Calculated properties

Task: estimate the DFT-PBEsol result for Ga₃Co₂Mn in P4/mmm.
Answer: average volume per atom 11.9 A^3/atom

Task: estimate the GW (G₀W₀@r²SCAN) result for C40 chromium disilicide (at 10 gigapascals).
Answer: calculated smallest direct gap 0.872 eV
In the lab, CrSi2 (P6222) at ambient pressure shows a smallest direct gap of 0.67 eV (optical absorption).

Task: estimate the rSCAN result for ZnAg₂GeTe₄ in I4̄2m.
Answer: density of states within about 0.2 eV of the Fermi energy 0.062 states/eV per atom

Task: estimate the DFT-PBEsol result for ZrTaTiSi6 in P2.
Answer: calculated VBM–CBM gap 0.00 eV

Task: estimate the DFT (LDA) result for GaAlIn₂Se₄ in P1 (remark: doubtful: it relaxed to a cell whose proportions differ from the given one's by over 8%).
Answer: average volume per atom 25.1 A^3/atom

Q: What does EAM (force field) give for Cu3PdNi4 in R-3m?
A: The bulk modulus is 137 GPa.

Task: estimate the DFT-HSE06 result for CuCaF₄ in P2₁/c.
Answer: largest local magnetic moment (spin contribution) 0.836 μB

Q: What does r²SCAN+D3(BJ) give for orthorhombic SiS2 in Ibam (+1.5% uniaxial strain along [100])?
A: The frequency of the lowest Γ-point optical mode (negative values denote imaginary frequencies) is 78.05 1/cm.

Task: estimate the DFT-HSE06 result for AlGaAu₂Ca in I4̄m2.
Answer: density of states within about 0.2 eV of the Fermi energy 0.406 states/eV per atom

Task: estimate the DFT-PBEsol result for NbCrSr₂O₆ in C2/m (uniaxially strained by +1% along [010]) (remark: not the ground state; without LO-TO splitting).
Answer: highest phonon wavenumber at q = 0 (without LO–TO splitting) 799 1/cm

Task: estimate the SOGGA result for CdNa₂STe in P3m1.
Answer: ΔE_f -0.77 eV per atom

Q: What does r²SCAN+rVV10 give for Co₆N in P3̄1m (remark: doubtful: it includes the strain energy of another functional's geometry)?
A: The ΔE_f is 0.06 eV per atom.